| Compound | Symmetry | Functional | Remark | Result |
|---|---|---|---|---|
| BeAg2Cl4 | I-42m | M06-SX | doubtful: it relaxed to a cell whose proportions differ from the given one's by over 8% | hole effective mass m_h* harmonically averaged over directions 1.305 m_0 |
| Ca4H7F | P-43m | TM | - | hole effective mass m_h* harmonically averaged over directions 0.391 m_0; median of the optical transition energies 6.523 eV; energy of mixing ΔE_mix (reference states: CaF2 and CaH2, both in space group Fm-3m) -1.507 meV per atom |